Simulation summary

When an O atom (neighbours Zn at 1.84 Å (which has 3 O), In at 2.09 Å (6 O), In at 2.11 Å (6 O); 3.0 Å from the defect) at an O vacancy (charge 0; the missing O was bonded to 1 In, 1 Ga and 2 Zn; nearest metals Ga at 1.7 Å, In at 1.8 Å, Zn at 2.5 Å, Zn at 2.6 Å and Ga at 3.4 Å) in a-InGaZnO4 (cooling rate 270 K/ps) is calculated with HSE06 on r2SCAN geometries (remark: such values missed their lab check; a learned potential made the glass), the ¹⁷O quadrupolar coupling constant C_Q is 4.23 MHz and the electric-field-gradient (EFG) asymmetry η is 0.35.